DFT results

With r²SCAN, we obtain for the (10-14) surface plane of aluminum oxide (R-3c) (corundum-type structure, 17.8 Å slab, relaxed in the 1×1 cell, a cut that shares one atomic plane's atoms between the two sides, with O outermost on both sides) (remark: may be a surface state) a depth of the highest filled level below the vacuum level of 6.80 eV.

Calculations on the (10-11) surface plane of lithium tantalate (R3c) (stepped LiNbO3-type slab, thickness 16.9 Å, lateral cell 5.47 × 9.09 Å with 86° between the cell vectors) with r²SCAN (remark: may depend on the slab's thickness; the slab may have begun to change phase, so it may depend on the thickness; may be a surface state) yield a depth of the highest filled level below the vacuum level (the lower of its 2 distinct values) of 5.11 eV and a depth of the highest filled level below the vacuum level (the higher of its 2 distinct values) of 6.83 eV.

With r²SCAN, we obtain for the (001) surface plane of bismuth oxyselenide (I4/mmm) (anti-ThCr2Si2-type structure, 18.4 Å slab, with a stepped cut in a cell of 3.89 × 7.79 Å) (remark: the clean faces are a reconstruction, which may need heat to form; may depend on the slab's thickness; may be a surface state) a depth of the highest filled level below the vacuum level of 5.41 eV.